Crystal; Space group; Case; Theory; Remark; Result
rocksalt hafnium monocarbide; -; -; PBE; without LO-TO splitting; highest zone-center phonon frequency 428 cm-1
CuIn4AuSn4; C2; +1.5% biaxial strain in the (001) plane, other dimensions held; SCAN; doubtful: the k-mesh, or the interpolation on it, may be too coarse; density of states within about 0.2 eV of the Fermi level 0.368 states/eV per atom
B2 FeCo; -; -; r2SCAN; -; formation energy -0.23 eV/atom
Mo₄AlSe₈; F4̄3m, cubic; -; PBEsol; -; volume 20.2 Å³/atom
SrBi₂TiO₆; R32, rhombohedral; -; PBEsol; -; calculated band gap 0.71 eV
Ru₇Co; P4/mmm, tetragonal; +0.8% uniaxial strain along [001]; GFN1-xTB (tight binding); -; volume 13.6 Å³/atom
InGa₂PBi₂; I4̄m2, tetragonal; +2% uniaxial strain along [100]; SevenNet-0 (machine-learned potential); -; "energy relative to the unstrained cell 0.485 meV/atom; uniaxial stress, positive in tension 0.257 GPa"
Ge₇Si₅; R3, rhombohedral; -; PBEsol; -; formation energy 0.02 eV/atom
Co₂Ag₂As; Cccm, orthorhombic; -; PBE; -; "lattice constant a 7.159 Å; lattice constant b 8.196 Å; lattice constant c 5.115 Å"
Ge₃Si; P4̄m2, tetragonal; +0.75% uniaxial strain along [100]; PET-OMat-S (machine-learned potential); -; "energy relative to the unstrained cell 0.463 meV/atom; uniaxial stress, positive in tension 0.875 GPa"
hexagonal diamond (carbon); -; +2% biaxial strain in the (0001) plane, other dimensions held; PBEsol; -; lowest optical phonon at the zone centre (negative if imaginary) 507.7 cm⁻¹
Se₃Cl₂; P2₁/c, monoclinic; +2.4% uniaxial strain along [100]; PBE+D3(BJ); doubtful; hole mass (harmonic mean over directions) 1.224 m_e
YAl₄N₅; R3̄m, rhombohedral; -; PBE; -; calculated smallest direct gap 1.279 eV
Hg₃Zn₅S₈; P3m1, trigonal; -; LDA; doubtful: it includes the strain energy of another functional's geometry; formation energy -0.60 eV/atom
FeCoPtNi; Pmmm, orthorhombic; -; PBE; -; "density of states within about 0.2 eV of the Fermi level 0.680 states/eV per atom; spin polarisation near the Fermi level -41.10 %; largest spin moment on one atom 2.832 μB"
Zr₃Si₃N₈; R3, rhombohedral; +1.6% uniaxial strain along [0001]; SevenNet-l3i5 (machine-learned potential); -; volume 12.0 Å³/atom
Hf₃ZrTi₂N₆; P1̄, triclinic; -0.8% biaxial strain in the (001) plane; PET-OMat-S (machine-learned potential); -; volume 11.0 Å³/atom
WMo; R-3m; -; PBEsol; -; "density 14.56 g/cm³; mean distance to the nearest neighbour 2.699 Å; lattice constant a 2.974 Å; lattice constant c 12.50 Å; mean distance from the W site to its 6 nearest neighbours 2.699 Å"
Cr₃SiO₈; Pmmm, orthorhombic; +2.4% uniaxial strain along [001]; PET-OMat-S (machine-learned potential); -; "energy relative to the unstrained cell 6.531 meV/atom; uniaxial stress, positive in tension 8.957 GPa"
Fe₂InO₄; R3̄m, rhombohedral; spins ferromagnetic; PBEsol; -; net magnetic moment 1.29 μB/atom
rocksalt boron nitride; -; -; SevenNet-l3i5 (machine-learned potential); doubtful: it includes the strain energy of another functional's geometry; energy relative to the P63/mmc structure 2176 meV/atom
KFeSe₂; C2/c, monoclinic; -; LDA; doubtful; mean electron effective mass 2.06 m_e
In2SbF; P4/nmm; on the lattice of In2AsF; PBEsol; -; density of states within about 0.2 eV of the Fermi level 0.383 states/eV per atom
InCu₇O₄; C2/m, monoclinic; +0.5% uniaxial strain along [001]; PBE; -; volume 14.7 Å³/atom
CdHgI₄; P4̄m2, tetragonal; -1.5% biaxial strain in the (001) plane; PBE+D3(BJ); -; strain normal to the (001) plane 2.050 %
NaCuCdTe₂; P4̄m2, tetragonal; -; PBE+D3(BJ)+SOC; doubtful: the gap is so narrow that the bands may be inverted; hole mass (harmonic mean over directions) 0.083 m_e
ScIn₂N₃; P3m1, trigonal; -; PBEsol; doubtful; static dielectric constant 14.0
KCuTiN₂; P4̄m2, tetragonal; -0.5% biaxial strain in the (001) plane; LDA; -; mean electron effective mass 0.85 m_e
AuNiSb₂; P3̄m1, trigonal; -; PBE; -; volume 20.9 Å³/atom
HfTiNbN₃; I4mm, tetragonal; -; PBEsol; -; volume 10.5 Å³/atom
WMoC₂; P6₃/mmc, hexagonal; -0.75% biaxial strain in the (0001) plane; PET-OMat-S (machine-learned potential); -; volume 10.4 Å³/atom
W₃MoS₈; Imm2, orthorhombic; -2% uniaxial strain along [100]; optB88-vdW; -; volume 18.1 Å³/atom